Calculated properties

compound  symmetry  functional  energy separation between the spin-up and spin-down valence band maxima [eV]  E_CBM(opposite spin) − E_CBM [eV]
monoclinic Na3Np2PuSe6  C2/m, No. 12  r²SCAN+rVV10  1.63  0.80